Simulation summary

compound; symmetry; case; method; result
Hg4Fe2In3Cr3O16; R-3m, rhombohedral; temperature: 300; r2SCAN+U; "r2SCAN+U BTE 4ph share of heat-carrying phonon scattering at room temperature 8.2 %; mean free path at which the normalized cumulative κ_ph reaches 0.5 at room temperature in r²SCAN+U BTE calculations 7.5 nm"
alpha-VO(SO4); -; temperature: 300; r2SCAN+U; "r2SCAN+U BTE 4ph share of heat-carrying phonon scattering at room temperature 10.8 %; mean free path at which the normalized cumulative κ_ph reaches 0.5 at room temperature in r²SCAN+U BTE calculations 30.0 nm"
CsTlNi2Cr3O12; P213, cubic; temperature: 300; r2SCAN+U; "r2SCAN+U BTE 4ph share of heat-carrying phonon scattering at room temperature 29.4 %; mean free path at which the normalized cumulative κ_ph reaches 0.5 at room temperature in r²SCAN+U BTE calculations 0.7 nm"
hexagonal delafossite CuScO2; -; temperature: 300; r2SCAN+U; "r2SCAN+U BTE 4ph share of heat-carrying phonon scattering at room temperature 12.0 %; mean free path at which the normalized cumulative κ_ph reaches 0.5 at room temperature in r²SCAN+U BTE calculations 97.7 nm"
langbeinite-type Cs2Ni2Mo3O12; -; temperature: 300; r2SCAN+U; "r2SCAN+U BTE 4ph share of heat-carrying phonon scattering at room temperature 19.7 %; mean free path at which the normalized cumulative κ_ph reaches 0.5 at room temperature in r²SCAN+U BTE calculations 29.4 nm"
KCoMn2O6; P-31m; temperature: 300; r2SCAN+U; "r2SCAN+U BTE 4ph share of heat-carrying phonon scattering at room temperature 10.0 %; mean free path at which the normalized cumulative κ_ph reaches 0.5 at room temperature in r²SCAN+U BTE calculations 32.4 nm"
O3-LiCrO2; -; temperature: 300, grain: 20; r2SCAN+U; "r2SCAN+U BTE 4ph share of heat-carrying phonon scattering at room temperature 21.2 %; mean free path at which the normalized cumulative κ_ph reaches 0.5 at room temperature in r²SCAN+U BTE calculations 17.2 nm"
CsNiO2; P-1, triclinic; temperature: 300; r2SCAN+U; "r2SCAN+U BTE 4ph share of heat-carrying phonon scattering at room temperature 7.0 %; mean free path at which the normalized cumulative κ_ph reaches 0.5 at room temperature in r²SCAN+U BTE calculations 11.1 nm"
LiNiO2; C2/m, monoclinic; temperature: 300; r2SCAN+U; "r2SCAN+U BTE 4ph share of heat-carrying phonon scattering at room temperature 11.5 %; mean free path at which the normalized cumulative κ_ph reaches 0.5 at room temperature in r²SCAN+U BTE calculations 13.6 nm; Δκ_lat/κ_lat on full isotopic enrichment of every element (r2SCAN+U, 300 K) 2.9 %"
V2SiO4; Fd-3m; temperature: 300; r2SCAN+U; "r2SCAN+U BTE 4ph share of heat-carrying phonon scattering at room temperature 8.5 %; mean free path at which the normalized cumulative κ_ph reaches 0.5 at room temperature in r²SCAN+U BTE calculations 90.4 nm"
CuCrO2; P63/mmc; temperature: 300, grain: 100; r2SCAN+U; "r2SCAN+U BTE 4ph share of heat-carrying phonon scattering at room temperature 12.8 %; mean free path at which the normalized cumulative κ_ph reaches 0.5 at room temperature in r²SCAN+U BTE calculations 121.8 nm"
Ca2Co11O22; P-1, triclinic; temperature: 300; r2SCAN+U; "r2SCAN+U BTE 4ph share of heat-carrying phonon scattering at room temperature 3.7 %; mean free path at which the normalized cumulative κ_ph reaches 0.5 at room temperature in r²SCAN+U BTE calculations 37.3 nm"
Cs2NpO4; I4/mmm, tetragonal; temperature: 300; r2SCAN+U; "r2SCAN+U BTE 4ph share of heat-carrying phonon scattering at room temperature 10.0 %; mean free path at which the normalized cumulative κ_ph reaches 0.5 at room temperature in r²SCAN+U BTE calculations 14.0 nm"
Rb2CuOsO6; I4/mmm, tetragonal; temperature: 300; r2SCAN+U; "r2SCAN+U BTE 4ph share of heat-carrying phonon scattering at room temperature 13.4 %; mean free path at which the normalized cumulative κ_ph reaches 0.5 at room temperature in r²SCAN+U BTE calculations 10.6 nm"
monoclinic NaNiO2; -; temperature: 300; r2SCAN+U; "r2SCAN+U BTE 4ph share of heat-carrying phonon scattering at room temperature 8.0 %; mean free path at which the normalized cumulative κ_ph reaches 0.5 at room temperature in r²SCAN+U BTE calculations 18.6 nm"
AlWO4; Cmmm, orthorhombic; temperature: 300; r2SCAN+U; "r2SCAN+U BTE 4ph share of heat-carrying phonon scattering at room temperature 5.5 %; mean free path at which the normalized cumulative κ_ph reaches 0.5 at room temperature in r²SCAN+U BTE calculations 66.7 nm"
KBaFeWO5F; C2, monoclinic; temperature: 300; r2SCAN+U; "r2SCAN+U BTE 4ph share of heat-carrying phonon scattering at room temperature 7.2 %; mean free path at which the normalized cumulative κ_ph reaches 0.5 at room temperature in r²SCAN+U BTE calculations 20.5 nm"
Nd7Mn9O28; Pm, monoclinic; temperature: 300; r2SCAN+U; "r2SCAN+U BTE 4ph share of heat-carrying phonon scattering at room temperature 6.4 %; mean free path at which the normalized cumulative κ_ph reaches 0.5 at room temperature in r²SCAN+U BTE calculations 37.7 nm"
WBO3; R-3c, rhombohedral; temperature: 300; r2SCAN+U; "r2SCAN+U BTE 4ph share of heat-carrying phonon scattering at room temperature 3.0 %; mean free path at which the normalized cumulative κ_ph reaches 0.5 at room temperature in r²SCAN+U BTE calculations 93.9 nm"
KNiO2; C2/m; temperature: 300; r2SCAN+U; "r2SCAN+U BTE 4ph share of heat-carrying phonon scattering at room temperature 15.1 %; mean free path at which the normalized cumulative κ_ph reaches 0.5 at room temperature in r²SCAN+U BTE calculations 7.1 nm"
PbCoGeO4; P21, monoclinic; temperature: 300; r2SCAN+U; "r2SCAN+U BTE 4ph share of heat-carrying phonon scattering at room temperature 19.6 %; mean free path at which the normalized cumulative κ_ph reaches 0.5 at room temperature in r²SCAN+U BTE calculations 19.7 nm"
KCoO2; Pbca, orthorhombic; temperature: 300; r2SCAN+U+rVV10; "r2SCAN+U BTE 4ph share of heat-carrying phonon scattering at room temperature 16.0 %; mean free path at which the normalized cumulative κ_ph reaches 0.5 at room temperature in r²SCAN+U BTE calculations 11.1 nm"
Cu2Ta4O11; C2/c, monoclinic; -; r2SCAN+U; r2SCAN+U BTE 4ph share of heat-carrying phonon scattering at room temperature 25.0 %
RhWO4; Cmmm, orthorhombic; temperature: 300; r2SCAN+U; "r2SCAN+U BTE 4ph share of heat-carrying phonon scattering at room temperature 4.7 %; mean free path at which the normalized cumulative κ_ph reaches 0.5 at room temperature in r²SCAN+U BTE calculations 65.1 nm; Δκ_lat/κ_lat on full isotopic enrichment of every element (r2SCAN+U, 300 K) 1.0 %"